formula; symmetry; functional; εs
copper aluminate; I41/amd; r2SCAN and HSE06; 31.7
C6H12MnN8O4; P-1; r2SCAN+rVV10 and HSE06; 4.6
SrB4O6F2; P-1; DFT-r2SCAN; 4.7
Eu2FeH6; Fm-3m; r2SCAN+U and HSE06; 11.4
SnSb2Te4; R-3m; r2SCAN and r2SCAN+rVV10; 285.0
Pr4Si3S12; R3c; DFT-r2SCAN; 22.2
La2Mo2O9; P1; DFT-r2SCAN; 22.4
Ca3YRhO6; R-3c; DFT-r2SCAN; 16.3
BaLuFe4O7; P21; r2SCAN+U and HSE06; 15.5
Pb2TiO(SeO3)2ClF; P21; DFT-r2SCAN; 29.3
NiIn2SnO6; R3; r2SCAN+U and HSE06; 11.1
Ba3ZnTiWO9; P63mc; DFT-r2SCAN; 24.4